Calculated properties

We ran r2SCAN+rVV10 on a Pca2_1 HfO<sub>2</sub> (011) slab in vacuum (8 cation layers) (bulk polarization along c, pristine surfaces) (remark: not checked against measurements; it may have no barrier to the lower form; only metastable) and found that its mean cation Bader charge in cation layer 1 (counted from the polarization's positive face) is 2.57 e, its mean cation Bader charge in cation layer 2 (counted from the polarization's positive face) is 2.65 e, its mean cation Bader charge in cation layer 3 (counted from the polarization's positive face) is 2.65 e, its mean cation Bader charge in cation layer 4 (counted from the polarization's positive face) is 2.65 e, its mean cation Bader charge in cation layer 5 (counted from the polarization's positive face) is 2.65 e and its mean cation Bader charge in cation layer 6 (counted from the polarization's positive face) is 2.66 e.
When an O atom (in C5H10O2; bonded to C, and to Si of the surface) of reacted tBuCOOH (turned into C6H13O2 (with CH3 from the slab, on Si)) on amorphous SiO<sub>2</sub> terminated with 2.1 OSiMe3 and 2.1 OH per nm² (adsorbate coverage of 0.69 per nm²) is calculated with r2SCAN ΔSCF on r2SCAN+rVV10 geometries (remark: its lab check passed, but had no case like this; one small patch, and a learned potential made the glass; the surface is metastable, as it has a lower form; other products may be lower), the core-level O 1s binding energy (from the vacuum level of the adsorbate-free surface, calibrated to one measured line) is 536.35 eV, the core-level O 1s binding-energy shift (relative to the substrate's own line) is -1.23 eV, the initial-state part of the O 1s shift (relative to the substrate's own line) is -1.09 eV and the final-state (screening) part of the O 1s shift (relative to the substrate's own line) is -0.14 eV.